Computed values

According to LDA, NbTa2CrN4 (space group R3m) (remark: doubtful: the result may owe much to the strain of another method's geometry) has a magnetic moment per atom of 0.31 μ_B/atom.